Within EAM (force field), Ni12PdFe3 (P4/mmm, No. 123) is found to have an elastic stiffness constant C44 of 109.6 GPa, a Poisson's ratio (Hill) of 0.314, a longitudinal sound velocity v_l (polycrystalline) of 5.273 km/s, an isotropic aggregate V_S of 2.747 km/s and a Debye temperature derived from elastic moduli of 407.5 K.